DFT results

Task: estimate the DFT (PBEsol) result for monoclinic Mg2 S1 Te1 (Cm, monoclinic).
Answer: Debye temperature from elastic wave velocities 225.3 K

Task: estimate the DFT (PBEsol) result for Ga incorporated on the Si sublattice in hexagonal Al6 Fe1 Si2 (P6̄2m, hexagonal) (1 in 6).
Answer: electronic density of states near the Fermi level (within about 0.4 eV) 0.382 states/eV per atom

Task: estimate the SevenNet-0 (machine-learned potential) result for monoclinic Ag2 Ba4 O1 (P2₁/m, monoclinic) (remark: without LO-TO splitting).
Answer: ω_max(Γ) 305 cm⁻¹

Q: What does DFT (PBEsol) give for the hexagonal Br3 Ce1 (101̄0) surface (P6₃/m, hexagonal) (13.8 Å film)?
A: The ionization energy is 4.99 eV.

Task: estimate the PET-OMAD-S+D3(BJ) (machine-learned potential) result for orthorhombic I1 Sb1 Zn1 (Cmcm, orthorhombic).
Answer: formation energy from the elements -0.38 eV per atom

Task: estimate the r2SCAN meta-GGA result for the orthorhombic Al5 Ni3 Ru2 (100) surface (Cmmm, orthorhombic) (4.1 Å film).
Answer: electronic density of states near the Fermi level (within about 0.2 eV) 0.686 states/eV per atom

Task: estimate the r2SCAN meta-GGA result for monoclinic Ag2 Hg1 S3 Se1 Sn1 (Cm, monoclinic).
Answer: computed energy gap between occupied and unoccupied states 0.190 eV

Task: estimate the r2SCAN meta-GGA result for tetragonal Al1 Ca4 Zn1 (P4/mmm, tetragonal).
Answer: mean atomic volume 30.8 Å³ per atom

Task: estimate the MACE-MPA-0 (machine-learned potential) result for TaRuCo (P63/mmc).
Answer: G_H 123.1 GPa, polycrystalline Young's modulus (Hill) 324.6 GPa, C11 488.1 GPa, C12 248.9 GPa, C13 191.0 GPa and C33 460.1 GPa

Q: What does r2SCAN+rVV10 give for the cubic Al2 C1 Nb3 (001) surface (P4₁32, cubic) (5.3 Å film)?
A: The γ_surf is 2.96 J/m2.

Task: estimate the r2SCAN meta-GGA result for a neutral Y interstitial in Mg2Y3 (P4/mmm) (40-atom cell).
Answer: maximum change in position of a host atom 0.464 angstrom

Q: What does r2SCAN meta-GGA give for tetragonal O6 Re1 Sr3 (I4/m, tetragonal)?
A: The net spin moment is 0.10 μB per atom.